When an O atom (bonded to 3 In and 1 Zn; 2.83 Å from the defect) at an O vacancy holding one H (charge +1; as H on metal; the missing O was bonded to 2 In and 2 Zn; nearest metals Zn at 1.9 Å, In at 2.0 Å, In at 2.4 Å, Zn at 2.5 Å and Zn at 3.8 Å) in amorphous InGaZnO4 is calculated with LAK on r2SCAN geometries (remark: such values missed their lab check; a learned potential made the glass; the sign means little, as η is near 1), the ¹⁷O quadrupolar coupling constant C_Q is 2.71 MHz.